Simulation summary

We ran PBE+D3(BJ) on BiVS4 (P2/m) and found that its cell parameter a is 5.264 Å, its lattice constant b is 3.507 Å, its c-axis length is 6.578 Å, its density ρ is 5.318 g/cc, its average nearest-neighbour interatomic distance is 2.418 Å and its angle β between the conventional lattice vectors a and c is 93.50 deg.

When AlNbC2 (R-3m, No. 166) is calculated with RPBE, the DOS within ~0.2 eV of E_F is 0.183 states/eV per atom and the average band velocity magnitude at E_F is 6.767 10⁵ m/s.

We ran DFT (PBEsol) on hcp ruthenium metal (at 12 GPa) and found that its cell parameter a is 2.662 Å, its c-axis length is 4.202 Å, its density ρ is 13.01 g/cc, its average nearest-neighbour interatomic distance is 2.603 Å, its smallest first-neighbour distance of ruthenium is 2.603 Å and its maximum first-shell Ru–neighbour separation r_max is 2.662 Å. When Ru (hcp, P63/mmc) at ambient pressure is measured, a = 2.71 Å and the density is 12.37 g/cm³.

When BAl3N4 (C2/m) is calculated with GLLB-SC, the CBM effective mass is 1.01 m0.